gas-phase ligand-exchange reaction B(CH₃)₃ + SiCl(CH₃)₃ → BCl(CH₃)₂ + Si(CH₃)₄
functional: transition-state theory with Eckart tunneling on ωB97M-V//ωB97X-D3(BJ)
remark: not checked against measurements
log10 of the reaction probability per collision (100 °C, high-pressure limit): -32.1
log10 of the reaction probability per collision (200 °C, high-pressure limit): -26.6
log10 of the reaction probability per collision (300 °C, high-pressure limit): -23.1
log10 of the reaction probability per collision (400 °C, high-pressure limit): -20.5

gas-phase ligand exchange Cu(P(CH3)3)Cp + Al(CH3)3 → Cu(P(CH3)3)(CH3) + Al(CH3)2Cp
functional: transition-state theory with Eckart tunneling on ωB97M-V//ωB97X-D3(BJ)
remark: not checked against measurements; in ωB97M-V at 300 °C it's limited by the products' separation, so only an upper bound; overstated, as the saddle lies below the reactants
log10 of the reaction probability per collision (100 °C, high-pressure limit): -8.7
log10 of the reaction probability per collision (200 °C, high-pressure limit): -6.8
log10 of the reaction probability per collision (300 °C, high-pressure limit): -5.6
log10 of the reaction probability per collision (400 °C, high-pressure limit): -4.9

the gas-phase ligand exchange SiBr(CH3)3 + Al(CH3)3 → Si(CH3)4 + Al(CH3)2Br
functional: transition-state theory with Eckart tunneling on ωB97M-V//ωB97X-D3(BJ)
remark: not checked against measurements
log10 of the reaction probability per collision (100 °C, high-pressure limit): -19.1
log10 of the reaction probability per collision (200 °C, high-pressure limit): -16.3
log10 of the reaction probability per collision (300 °C, high-pressure limit): -14.5
log10 of the reaction probability per collision (400 °C, high-pressure limit): -13.2

protonolysis reaction In(CH₃)₃(g) + CH₃CH₂OH(g) → In(CH₃CH₂O)(CH₃)₂(g) + CH₄(g)
functional: transition-state theory with Eckart tunneling on ωB97M-V//ωB97X-D3(BJ)
remark: this method missed its lab check on rates
log10 of the reaction probability per collision (100 °C, high-pressure limit): -9.9
log10 of the reaction probability per collision (200 °C, high-pressure limit): -9.1
log10 of the reaction probability per collision (300 °C, high-pressure limit): -8.5
log10 of the reaction probability per collision (400 °C, high-pressure limit): -8.1

protonolysis reaction TiI₄(g) + CH₃SH(g) → Ti(CH₃S)I₃(g) + HI(g)
functional: transition-state theory with Eckart tunneling on ωB97M-V//ωB97X-D3(BJ)
remark: this method missed its lab check on rates
log10 of the reaction probability per collision (100 °C, high-pressure limit): -15.3
log10 of the reaction probability per collision (200 °C, high-pressure limit): -13.0
log10 of the reaction probability per collision (300 °C, high-pressure limit): -11.4
log10 of the reaction probability per collision (400 °C, high-pressure limit): -10.3

gas-phase reaction of ZrF₄ with CH₃CH(CH₃)OH to form Zr(CH₃CH(CH₃)O)F₃ by proton transfer and HF elimination
functional: transition-state theory with Eckart tunneling on ωB97M-V//ωB97X-D3(BJ)
remark: this method missed its lab check on rates; overstated, as the saddle lies below the reactants
log10 of the reaction probability per collision (100 °C, high-pressure limit): -4.6
log10 of the reaction probability per collision (200 °C, high-pressure limit): -4.8
log10 of the reaction probability per collision (300 °C, high-pressure limit): -5.0
log10 of the reaction probability per collision (400 °C, high-pressure limit): -5.1

gas-phase ligand-exchange reaction Nb(CH₃)₃Cl₂ + Zn(C₂H₅)₂ → Nb(C₂H₅)(CH₃)₂Cl₂ + Zn(C₂H₅)(CH₃)
functional: transition-state theory with Eckart tunneling on ωB97M-V//ωB97X-D3(BJ)
remark: not checked against measurements; a lower saddle may exist
log10 of the reaction probability per collision (100 °C, high-pressure limit): -10.3
log10 of the reaction probability per collision (200 °C, high-pressure limit): -9.6
log10 of the reaction probability per collision (300 °C, high-pressure limit): -9.1
log10 of the reaction probability per collision (400 °C, high-pressure limit): -8.8

gas-phase protolysis Hf(N(CH3)2)3Cp + HI → Hf(N(CH3)2)3I + CpH
functional: transition-state theory with Eckart tunneling on ωB97M-V//ωB97X-D3(BJ)
remark: this method missed its lab check on rates; a far lower saddle may exist
log10 of the reaction probability per collision (100 °C, high-pressure limit): -21.0
log10 of the reaction probability per collision (200 °C, high-pressure limit): -17.5
log10 of the reaction probability per collision (300 °C, high-pressure limit): -15.2
log10 of the reaction probability per collision (400 °C, high-pressure limit): -13.7

protonolysis reaction AlH(CH₃)₂(g) + HBr(g) → AlH(CH₃)Br(g) + CH₄(g)
functional: transition-state theory with Eckart tunneling on ωB97M-V//ωB97X-D3(BJ)
remark: this method missed its lab check on rates
log10 of the reaction probability per collision (100 °C, high-pressure limit): -4.4
log10 of the reaction probability per collision (200 °C, high-pressure limit): -4.3
log10 of the reaction probability per collision (300 °C, high-pressure limit): -4.1
log10 of the reaction probability per collision (400 °C, high-pressure limit): -4.0

gas-phase reaction Mo(MeCp)(CO)(NO) + Si(OH)(CH3)(OSiH3)2 → MoH(OSi(CH3)(OSiH3)2)(MeCp)(CO)(NO), second reactant: a molecular model of a silanol beside a methyl; surface modeled: a low-k organosilicate
functional: transition-state theory with Eckart tunneling on ωB97M-V//ωB97X-D3(BJ)
remark: not checked against measurements; overstated, as the saddle lies below the reactants
log10 of the reaction probability per collision (100 °C, high-pressure limit): -3.7
log10 of the reaction probability per collision (200 °C, high-pressure limit): -4.7
log10 of the reaction probability per collision (300 °C, high-pressure limit): -5.3
log10 of the reaction probability per collision (400 °C, high-pressure limit): -5.7